We ran r²SCAN molecular dynamics on the recoil ejection of SiF from the surface of F-modified H-Si(111) (originally one H on each top Si, 0.9 F/nm² in place of H) (kick along the outward normal to the group SiF as a whole, which has 3 Si-Si bonds to the surface and whose Si lies 1.63 Å below the highest atom, 1.15 nm² cell at 0 K, one trajectory after a recoil of 8.119 eV) and found that its restoring force on SiF at 119.8 fs is 0.24 eV/Å.